First-principles data

am-InGaZnO4, In atom (bonded to 5 O; 2.75 Å from the defect) at interstitial H (charge -1; as H on metal; nearest metals In at 1.8 Å, Zn at 2.0 Å, In at 2.2 Å, In at 2.7 Å and Zn at 2.8 Å) | r2SCAN (remark: such values missed their lab check, which had only other elements; a learned potential made the glass; usually not the lowest form at this charge) | QCC C_Q for In-115 279 MHz | EFG tensor asymmetry 0.80